First-principles data

OH/H₂O-terminated AlN(0001) (3:1, one ligand on every top Al) after HF adsorption at 6.0 nm⁻², 1.00 nm² surface cell by r2SCAN+rVV10 (remark: a rebuilt layer, which a real surface needn't reach; from a provisional projection; the polar slab has an unscreened field; the starting surface has a lower form) => mean ICOHP of the intact back bonds to Al before the modification (surface N bonded to 1 H of the added atoms) -5.74 eV, mean ICOHP of the intact back bonds to Al after the modification (surface N bonded to 1 H of the added atoms) -5.59 eV